First-principles data

CoSi2, B-steps, running along a close-packed direction with triangular microfacets, on the (111) surface, cubic fluorite, unreconstructed, terrace termination: full Si-Co-Si layer, step height: one layer, vicinal plane: (331), terrace width: 7.6 Å, edge: second lowest in PBEsol energy at midpoint μ, least coordinated edge atom: Si (CN 4), Si excess over bulk and terraces: 1 per period | DFT-PBEsol (remark: the same calculation in r2SCAN+rVV10 missed its lab check) | step-edge formation energy per repeat (Δμ at the centre of the window between the elemental limits): 1276 meV | formation energy per unit length of step edge (chemical potentials centered between the pure-element bounds): 339.7 meV/Å | step energy per repeat unit under Co-rich conditions (Δμ_Co = 0 relative to elemental Co): 1714 meV | step energy per repeat unit under Si-rich conditions (Δμ_Si = 0 relative to elemental Si): 839 meV
bare rutile SnO2(110), reaction SiMe3(NMe2) → SiMe3* + NMe2* (dissociative adsorption), lateral cell area of 1.29 nm² | HSE06-D3(BJ)//r2SCAN+rVV10 (remark: r2SCAN+rVV10 missed its lab check on barriers; a spin crossing wasn't calculated; sensitive to the slab's thickness; the path was followed in a higher electronic state) | transition-state energy relative to the adsorbed state: 0.83 eV | transition-state energy relative to the separated reactants: -0.99 eV | overall activation energy, largest rise from any state to a later one: 0.83 eV
(110)-oriented silicon in which every top surface atom carries one F atom, etch step (*Si)(*SiF)2SiF + H2O(g) → (*Si)(*SiF)SiF(OH) + *SiHF (H2O breaking the Si-Si chain bond), 1.25 nm² slab model | transition-state theory on HSE06-D3(BJ)//r2SCAN+rVV10 (remark: r2SCAN+rVV10 missed its lab check on barriers) | log10 of the forward rate per vacant site (s⁻¹) from the gas at a reactant partial pressure of 1 Torr and 25 °C: -42.3 | log10 of the forward rate per vacant site (s⁻¹) from the gas at a reactant partial pressure of 1 Torr and 250 °C: -23.0 | log10 of the forward rate per vacant site (s⁻¹) from the gas at a reactant partial pressure of 1 Torr and 600 °C: -12.6 | log₁₀ of the surface reaction rate constant k (s⁻¹) from the adsorbed state at 25 °C: -37.1 | log₁₀ of the surface reaction rate constant k (s⁻¹) from the adsorbed state at 250 °C: -16.1 | log₁₀ of the surface reaction rate constant k (s⁻¹) from the adsorbed state at 600 °C: -4.9
a-InGaZnO (In:Ga:Zn = 1:3:2), O atom (neighbours Ga at 1.89 Å (which has 5 O), Ga at 1.92 Å (3 O), Zn at 1.96 Å (4 O), Zn at 2.25 Å (5 O); 3.26 Å from the defect) at an O vacancy holding one H (charge 0; as H on metal; the missing O was bonded to 2 Ga and 1 Zn; nearest metals Ga at 1.7 Å, Ga at 1.8 Å, Zn at 2.0 Å, Ga at 3.5 Å and Zn at 3.6 Å) | LAK on r2SCAN geometries (remark: a learned potential made the glass; this form is never the stable one in HSE06) | site-projected s spin magnetisation (PAW sphere): 0.004 electrons | p-orbital spin population in the atom's PAW sphere: 0.048 electrons